Computed values

(001)-oriented orthorhombic MnRbO₄ surface (Pnma, no. 62), 3.8 Å thick layer by DFT (PBEsol) => specific surface energy 0.1 J/m²
SrSbS2I (P21/m), (010) surface, 10.5 Å film by DFT (PBEsol) => specific surface energy 0.2 J/m²
Pd5Zn4Al (P4/mmm), (110) surface, 8.8 Å film by r2SCAN+SOC (remark: doubtful: it includes the strain energy of another functional's geometry) => specific surface energy 1.3 J/m²
(11-20)-oriented rhombohedral Ni₂FeMn surface (R3m, no. 160), 3.7 Å thick layer by hybrid DFT (HSE06) (remark: doubtful: it includes the strain energy of another functional's geometry) => specific surface energy 0.9 J/m²
(110)-oriented beta-ZrBaF₆ surface, 15.8 Å thick layer by hybrid DFT (HSE06) => specific surface energy 0.3 J/m²
(100)-oriented tetragonal Bi₄ZnMgSr₂ surface (I-4m2, no. 119), 11.4 Å thick layer by DFT (PBEsol) => specific surface energy 0.7 J/m²
(010)-oriented monoclinic Mg₆SSe₅ surface (C2/m, no. 12), 5.7 Å thick layer by GAM => specific surface energy 0.7 J/m²
(110)-oriented tetragonal AgYCa₂ surface (P4mm, no. 99), 5.2 Å thick layer by optB88-vdW (remark: doubtful: it includes the strain energy of another functional's geometry) => specific surface energy 0.7 J/m²
(010)-oriented orthorhombic SnGe₂Se₂Te surface (Cmc2₁, no. 36), 9.1 Å thick layer by DFT (PBEsol) => specific surface energy 0.1 J/m²
(10-10)-oriented trigonal PbCs₂F₆ surface (P-3m1, no. 164), 11.1 Å thick layer by mBEEF (remark: doubtful: it includes the strain energy of another functional's geometry) => specific surface energy 0.2 J/m²
(100)-oriented orthorhombic In₅PAs₄ surface (Imm2, no. 44), 4.3 Å thick layer by SevenNet-0 (machine-learned potential) => specific surface energy 0.4 J/m²
(110)-oriented orthorhombic WVTaSi₆ surface (Fmm2, no. 42), 7.9 Å thick layer by rMS-RPBEl (remark: doubtful: it includes the strain energy of another functional's geometry) => specific surface energy 2.5 J/m²
Sc5As4Se (I4/m), (110) surface, 6.0 Å film by DFT (r2SCAN) => specific surface energy 1.3 J/m²
(110)-oriented tetragonal Ga₃AuSc₄ surface (P4/mmm, no. 123), 9.4 Å thick layer by SevenNet-l3i5 (machine-learned potential) => specific surface energy 0.9 J/m²
NiFe (P4/nmm), (100) surface, 7.3 Å film by vdW-DF-cx (remark: doubtful: it includes the strain energy of another functional's geometry) => specific surface energy 3.2 J/m²
(010)-oriented monoclinic HgCuO₂ surface (C2/m, no. 12), 7.5 Å thick layer by MACE-MPA-0 (machine-learned potential) => specific surface energy 1.0 J/m²